Calculated properties

With transition-state theory on r²SCAN+rVV10 (no better than guessing on published processes), we obtain for the initial uptake of (diisopropylamino)silane after the inhibitor butanethiol (100 Pa; a layer with a one-molecule gap in each cell wherever it stays) on clean Cu(111) compared with amorphous SiO2 with an OH density of 4.1 nm⁻² (10 Pa precursor partial pressure) (remark: this method missed its lab check on sticking probabilities; first steps on ideal surfaces, not a film's selectivity; one patch of a glass that a learned potential made; the reference surface relaxed to a lower form; the slab has a lower form; this approach missed its lab check on selectivity; uptake on Cu(111) may be too high) a log10 of the Cu(111)/SiO2 uptake rate ratio at 150 °C of -19.7 and a log10 of the Cu(111)/SiO2 uptake rate ratio at 250 °C of -16.6.